MoC (I41md) by r2SCAN meta-GGA -> shear modulus 259 GPa, Young's modulus 629 GPa
Au4Sn (R-3m) by r²SCAN+rVV10 -> shear modulus 15 GPa, Young's modulus 43 GPa
rhombohedral Cr₉O₁₄ (R32) by r²SCAN+U -> shear modulus 77 GPa, Young's modulus 203 GPa
tusionite (MnSn(BO₃)₂) by r²SCAN+U -> shear modulus 73 GPa, Young's modulus 189 GPa
tetragonal Ti₃Mo₅Rh₂ (P4/mmm) by r2SCAN meta-GGA -> shear modulus 83 GPa, Young's modulus 221 GPa
cubic NiGaSi (F4̄3m) by r2SCAN meta-GGA -> shear modulus 52 GPa, Young's modulus 139 GPa
rhombohedral Ba₃Sc₄O₉ (R3̄) by r2SCAN meta-GGA -> shear modulus 67 GPa, Young's modulus 172 GPa
monoclinic RbAgIn₂Te₄ (C2/c) by r2SCAN meta-GGA -> shear modulus 9 GPa, Young's modulus 24 GPa
CaGeSBr (P-3m1) by r²SCAN+rVV10 -> shear modulus 16 GPa, Young's modulus 40 GPa
orthorhombic TiTaB₂ (Pmc2₁) by DFT (PBEsol) -> shear modulus 213 GPa, Young's modulus 503 GPa
rhombohedral As₃Se₂ (R3̄m) by r²SCAN+rVV10 -> shear modulus 17 GPa, Young's modulus 45 GPa
rhombohedral BaGe₂P₂ (R3̄m) by r2SCAN meta-GGA -> shear modulus 39 GPa, Young's modulus 92 GPa
orthorhombic LiSi₂As₃ (Cmc2₁) by r2SCAN meta-GGA -> shear modulus 32 GPa, Young's modulus 80 GPa
monoclinic LiNi₄O₅ (C2/m) by r²SCAN+U -> shear modulus 99 GPa, Young's modulus 252 GPa
Mo3N4H (P3m1) by DFT (PBEsol) -> shear modulus 93 GPa, Young's modulus 246 GPa
orthorhombic LuCuO₃ (Pbcm) by r²SCAN+U -> shear modulus 69 GPa, Young's modulus 179 GPa